Simulation summary

When Co2Sc7Te2 (Imm2) is calculated with r2SCAN, the magnetic moment is 0.00 μ_B/atom.
When AlGaCu2Te4 (I-4) is calculated with r2SCAN+rVV10, the magnetic moment is 0.00 μ_B/atom.